ZnCu2Ag12 in Immm; PBEsol; formation energy: 0.03 eV per atom
Pt2Ag5 in C2/m; vdW-DF2 (remark: doubtful: it includes the strain energy of another functional's geometry); formation energy: 0.10 eV per atom
CrGeO4 in #109; r2SCAN; formation energy: -1.98 eV per atom
Cd3HgO4 in #31; GAM (remark: doubtful: it includes the strain energy of another functional's geometry); formation energy: -0.69 eV per atom
HfMo3S4Te2Se2 in #8; PET-MAD-S 1.6 (machine-learned potential); formation energy: -0.86 eV per atom
HfPt4S2Se8 in Cm, sheet, 1 layer; PET-OMat-S (machine-learned potential) (remark: doubtful: it includes the strain energy of another functional's geometry); formation energy: -0.56 eV per atom
Hg4ZnSe2Te3 in #44; PET-MAD-S 1.6 (machine-learned potential); formation energy: -0.31 eV per atom
PbMn2O6 in #162; LDA (remark: not the ground state; doubtful: it includes the strain energy of another functional's geometry); formation energy: -1.75 eV per atom